{"formula": "B₂CaO₆Pb", "sg": "#148", "xc": "DD-r2SCANH with spin-orbit coupling", "excess of the least direct gap over the band gap by DD-r2SCANH [eV]": 0.58}
{"formula": "ordered ZnSe₀.₂S₀.₈", "sg": "#119", "xc": "r2SCAN+rVV10", "calculated band gap [eV]": 2.41}